Calculated properties

Formula	Symmetry	Method	Mass per unit volume [g/cm³]	Energy above the lowest-energy combination of other phases [meV per atom]	E_coh per atom [eV per atom]
Ba12TiO20	P4/nmm, tetragonal	r2SCAN	5.76	17	5.09